DFT results

Task: estimate the r2SCAN meta-GGA result for PdRuSc2 in P4/mmm, #123.
Answer: calculated band gap 0.00 eV

Q: What does DFT (PBEsol) give for Ca3Ir4Si4 in I-42m?
A: The density of states within about 0.4 eV of the Fermi level is 0.393 states/eV per atom.

Q: What does MS-B86bl give for Ag substituting for In in Mg7In in C2/m (1 in 4) (remark: doubtful: it includes the strain energy of another functional's geometry)?
A: The substitution energy is 0.10 eV.

Task: estimate the optB88-vdW result for ordered HfTe0.25Se0.75 in C2, #5 (remark: doubtful: it includes the strain energy of another functional's geometry).
Answer: energy of mixing from HfSe and HfTe in the I41md structure 37.75 meV/atom

Q: What does r2SCAN meta-GGA give for Al2In3PN3As in Pm, #6 (remark: doubtful: the cells may differ in a second way, such as a distortion that only some of them made, so their differences needn't come from the stated change)?
A: The density is 5.025 g/cm³, the lattice constant a is 6.598 Å, the lattice constant b is 3.731 Å, the lattice constant c is 14.68 Å and the β of the conventional cell is 91.57 °.

Q: What does HSE06 hybrid DFT give for a thin (001)-oriented layer of ScCa2O3 (parent-cubic {110} orientation, with a thickness of about 10 Å)?
A: The density of states within about 0.2 eV of the Fermi level is 0.221 states/eV per atom.

Q: What does PET-OMat-S (machine-learned potential) give for a neutral missing Hf atom (v(Hf)) in Ni2TiHfSi2 in Pmn21, #31 (24-atom simulation cell, with respect to the elemental phases)?
A: The formation energy is 3.42 eV.

Task: estimate the HSE06 hybrid DFT result for SnCuZr in Pnma, #62.
Answer: density of states within about 0.4 eV of the Fermi level 0.325 states/eV per atom

Task: estimate the BEEF-vdW result for a neutral Cd-on-Te antisite (site 6 of 6) in CdHgTe2 in P3m1 (36-atom cell) (remark: doubtful).
Answer: net spin moment of the cell 0.438 μB and largest spin moment on one atom 0.045 μB

Q: What does DFT-LDA give for the (110) surface of WRhPt in I4mm (9.7 Å film)?
A: The work function is 4.98 eV.

Task: estimate the DFT (PBEsol) result for CsRbNa4Ag6P4 in P2/m.
Answer: hole mass (harmonic mean over directions) 0.213 m_e and energy of mixing from RbNa2Ag3P2 and CsNa2Ag3P2 in the R-3m structure 0.663 meV/atom

Task: estimate the r2SCAN meta-GGA result for Cu substituting for Co in CoNi in R-3m (12.5% Cu).
Answer: density of states within about 0.4 eV of the Fermi level 0.996 states/eV per atom, spin polarisation near the Fermi level -70.87 %, net spin moment of the cell 18.63 μB and largest spin moment on one atom 1.940 μB